First-principles data

Compound & Space group & Case & Functional & Remark & Isotropic hyperfine parameter a for ¹¹B [MHz] & ¹¹B anisotropic hyperfine constant b (A∥ = a + 2b) [MHz] \\
\hline
boron nitride (BN) & #216 & nickel incorporated on the boron sublattice, charge 0, spin 3/2, about Td symmetry, nucleus: B with 4 N at 1.56 to 1.57 Å, 4.44 Å from the atom with the most spin, mean of 12 alike & r²SCAN on HSE06 geometries & in a test radical the isotropic part was over 25% off the all-electron value & -0.34 & 0.29 \\